Calculations on intermetallic Mg₂Zr₄In₉Pb (P1, #1) (distant dopant pair) with r2SCAN+SOC (remark: doubtful: it includes the strain energy of another functional's geometry) yield an interaction energy of the pair (negative for attraction) of -0.078 eV.
With MS1, we obtain for Al₁₂GeP₇As₂Sb₂ (P1, #1) (distant dopant pair) (remark: doubtful: it includes the strain energy of another functional's geometry) an interaction energy of the pair (negative for attraction) of -0.035 eV.
With OFR2, we obtain for Cd₉Se₃Te₅S (P3, #143) (distant dopant pair) (remark: doubtful: it includes the strain energy of another functional's geometry) an interaction energy of the pair (negative for attraction) of 0.015 eV.
With r2SCAN meta-GGA, we obtain for Na₈SbSe₇ (Cm, #8) (intermediate defect pair) (remark: doubtful) an interaction energy of the pair (negative for attraction) of -0.702 eV.
Calculations on intermetallic CuPd₇Ag₁₀ (P1, #1) (distant dopant pair) with HSE06 hybrid DFT (remark: doubtful: it includes the strain energy of another functional's geometry) yield an interaction energy of the pair (negative for attraction) of 0.105 eV.
Calculations on Ta7Nb7V7C12P2 (P1) (close pair) with r2SCAN meta-GGA (remark: doubtful: the reference from which the result counts may be unsound) yield an interaction energy of the pair (negative for attraction) of -1.170 eV.
Calculations on the indium lead oxide In₇PbO₁₂ (P1, #1) (intermediate defect pair) with HSE06 hybrid DFT (remark: doubtful: it includes the strain energy of another functional's geometry) yield an interaction energy of the pair (negative for attraction) of -0.885 eV.
With SOGGA11, we obtain for intermetallic Au₈CdCu₅Zn₂ (Cm, #8) (distant dopant pair) (remark: doubtful: it includes the strain energy of another functional's geometry) an interaction energy of the pair (negative for attraction) of -0.154 eV.
With r2SCAN+D3(BJ), we obtain for BiSb11Te12 (Pm) (close pair) an interaction energy of the pair (negative for attraction) of 0.000 eV.
With HSE06 hybrid DFT, we obtain for Li₁₈Th₉As₁₆Se₂ (C2/m, #12) (intermediate defect pair) (remark: doubtful: it includes the strain energy of another functional's geometry) an interaction energy of the pair (negative for attraction) of 0.080 eV.
With HSE06 hybrid DFT, we obtain for Ti4RuIr7Al4 (C2/m) (close pair) (remark: doubtful: it includes the strain energy of another functional's geometry) an interaction energy of the pair (negative for attraction) of 0.104 eV.
With SG4, we obtain for intermetallic Mg₉Zr₃Zn₂Cu₂₂ (Cm, #8) (closely spaced impurity pair) (remark: doubtful: it includes the strain energy of another functional's geometry) an interaction energy of the pair (negative for attraction) of 0.101 eV.
With HSE12, we obtain for Sc₉SbGe₆ (P1, #1) (intermediate defect pair) (remark: doubtful: it includes the strain energy of another functional's geometry) an interaction energy of the pair (negative for attraction) of -0.824 eV.
With DFT (PBEsol), we obtain for AlGe₉Si₂ (P1, #1) (closely spaced impurity pair) (remark: doubtful) an interaction energy of the pair (negative for attraction) of 0.208 eV.
Calculations on La6Pd12PtZn4 (Im-3m) (far pair) with HSE06 hybrid DFT (remark: doubtful: it includes the strain energy of another functional's geometry) yield an interaction energy of the pair (negative for attraction) of 0.013 eV.
Calculations on HfNb5Mn4Ru2 (I4mm) (far pair) with HSE06 hybrid DFT (remark: doubtful: it includes the strain energy of another functional's geometry) yield an interaction energy of the pair (negative for attraction) of -0.155 eV.
With HSE06 hybrid DFT, we obtain for the manganese mercury sulfide MnHg₇S₈ (Fmm2, #42) (closely spaced impurity pair) (remark: doubtful: it includes the strain energy of another functional's geometry) an interaction energy of the pair (negative for attraction) of -0.008 eV.
With r2SCAN+rVV10, we obtain for the manganese indium cobalt silicide Mn₄InCo₇Si₄ (Amm2, #38) (intermediate defect pair) (remark: doubtful) an interaction energy of the pair (negative for attraction) of -0.418 eV.
With HSE06 hybrid DFT, we obtain for Y2Pd6PS7 (I222) (middle pair) (remark: doubtful: it includes the strain energy of another functional's geometry) an interaction energy of the pair (negative for attraction) of 0.112 eV.
Calculations on Mg₃Nb₂O₇F (Cm, #8) (intermediate defect pair) with HSE06 hybrid DFT (remark: doubtful: it includes the strain energy of another functional's geometry) yield an interaction energy of the pair (negative for attraction) of -1.332 eV.
With HSE06 hybrid DFT, we obtain for intermetallic Sr₆Ga₉Al₁₃Zn₂ (C222, #21) (distant dopant pair) (remark: doubtful: it includes the strain energy of another functional's geometry) an interaction energy of the pair (negative for attraction) of 0.075 eV.
With r2SCAN meta-GGA, we obtain for Rb4Sn2Te9I (P1) (far pair) (remark: doubtful) an interaction energy of the pair (negative for attraction) of -0.359 eV.
Calculations on the cadmium indium aluminum antimonide CdIn₅Al₂Sb₈ (I4̄, #82) (distant dopant pair) with HSE06 hybrid DFT (remark: doubtful: it includes the strain energy of another functional's geometry) yield an interaction energy of the pair (negative for attraction) of -0.008 eV.
Calculations on intermetallic Na₉Li₆Mg (R3m, #160) (intermediate defect pair) with DFT-LDA (remark: doubtful: the cells may differ in a second way, such as a distortion that only some of them made, so their differences needn't come from the stated change) yield an interaction energy of the pair (negative for attraction) of -0.295 eV.
Calculations on WV₂O₅N (Pc, #7) (distant dopant pair) with PET-OMat-S (machine-learned potential) yield an interaction energy of the pair (negative for attraction) of -0.091 eV.
Calculations on the palladium platinum telluride PdPt₁₁Te₆ (P1, #1) (closely spaced impurity pair) with HSE06 hybrid DFT (remark: doubtful: it includes the strain energy of another functional's geometry) yield an interaction energy of the pair (negative for attraction) of 0.202 eV.
Calculations on Ni2B2ClF9 (P1) (close pair) with HISS (remark: not the ground state; doubtful: it includes the strain energy of another functional's geometry) yield an interaction energy of the pair (negative for attraction) of 0.919 eV.
With DFT-LDA, we obtain for Hg₂B₂₃P₁₀As₁₀Sb₅ (P1, #1) (closely spaced impurity pair) (remark: doubtful: it includes the strain energy of another functional's geometry) an interaction energy of the pair (negative for attraction) of -1.920 eV.
Calculations on La₃Y₆In₉Bi₂Te₁₆ (P1, #1) (distant dopant pair) with PET-OMat-S (machine-learned potential) yield an interaction energy of the pair (negative for attraction) of 0.099 eV.
Calculations on the tantalum vanadium nitride Ta₁₆V₂N₉ (Cm, #8) (distant dopant pair) with optB88-vdW (remark: doubtful: it includes the strain energy of another functional's geometry) yield an interaction energy of the pair (negative for attraction) of -0.034 eV.
With r2SCAN meta-GGA, we obtain for Ba6Au3Cu9Zn2As10 (P2) (far pair) (remark: doubtful) an interaction energy of the pair (negative for attraction) of 0.368 eV.
Calculations on Rb₂I₂Cl₁₁F (P1, #1) (intermediate defect pair) with HSE06 hybrid DFT (remark: doubtful: it includes the strain energy of another functional's geometry) yield an interaction energy of the pair (negative for attraction) of -0.022 eV.